DFT results

Q: What does r2SCAN give for HfTa4C4As (P6_3/mmc)?
A: The modulus of elasticity in shear is 176.8 GPa and the Young's modulus is 436 GPa.

Q: What does r2SCAN give for SrCuGaN2 (P3m1)?
A: The modulus of elasticity in shear is 44 GPa and the Young's modulus is 117 GPa.